Computed values

With DFT (r2SCAN), we obtain for the Ru-O pair (Ru on Cu's site and interstitial O) in Cu (#225) (108-site supercell, 2.00 Å apart, sharing 4 host neighbours, O beside 5 Cu) a shortest O-Cu distance of 1.94 Å.